{"compound": "one H2S molecule on free-standing graphene with a six-atom hole (one ring) whose 6 rim atoms are replaced by O", "method": "transition-state theory on r²SCAN+rVV10", "remark": "not checked against measurements; rough, by a factor of ten or more; no tunnelling", "decadic logarithm of the sheet penetration rate (s⁻¹ per opening, from free gas at 1 bar, 25 °C)": -12.7, "log10 of the pre-exponential factor in s⁻¹ for permeation per pore from the gas at 1 bar and 25 °C": 3.5, "decadic logarithm of the sheet penetration rate (s⁻¹ per opening, from free gas at 1 bar, 400 °C)": -2.7, "log10 of the pre-exponential factor in s⁻¹ for permeation per pore from the gas at 1 bar and 400 °C": 4.5}